1. CdZnS2 (cadmium zinc sulfide) [R3m]: DFT (PBE) theoretical bandgap energy 1.4 eV